Simulation summary

According to r2SCAN meta-GGA, La₄RhO₇ (C2/m) has a net magnetic moment of 0.08 μB per atom.